crystal & symmetry & case & method & remark & computed band gap E$_g$ [eV] & lab value \\
\hline
Al2Se3 & Cc & -1% biaxial strain in the (001) plane & r2SCAN meta-GGA & - & 2.53 & unstrained Al2Se3 (α, monoclinic, Cc): band gap = 3.1 eV \\
LuScCu$_2$O$_2$S$_2$ & P4mm & - & rSCAN & - & 1.76 & - \\
Au2Al2Se3Te & C2 & - & WC & - & 0.94 & - \\
Y2H2SeS3 & Pm & - & DD-r2SCANH & - & 3.59 & - \\
MgCd$_4$S$_5$ & I$\bar{4}$m2 & - & DFT (PBEsol) & - & 1.35 & - \\
TlInSeCl$_6$ & I$\bar{4}$ & - & GW (G₀W₀@r2SCAN) & - & 3.76 & - \\
Mg$_4$ZnO$_5$ & Immm & - & B3LYP & - & 5.59 & - \\
InGa2Al2Sb5 & Cm & - & evGW@r2SCAN & - & 1.29 & - \\
TiPd$_7$ & I4/mmm & (100) biaxial strain, ε$_∥$ = +2.4%, ε$_⊥$ = 0 & DFT (PBEsol) & - & 0.00 & - \\
CdSc$_2$Zn & P4/mmm & - & DFT (PBEsol) & - & 0.00 & - \\
Ba$_2$OsBiO$_6$ & R$\bar{3}$ & P = 6 GPa & HISS & not the ground state & 2.59 & - \\
hexagonal tungsten disilicide & P6$_2$22 & under uniaxial strain of +1.6% in the [11$\bar{2}$0] direction, other dimensions fixed & HSE06 hybrid DFT & - & 0.35 & WSi2 (hexagonal, P6222): band gap = 0.4 eV (film, from temperature dependence of resistivity, resistivity versus temperature) \\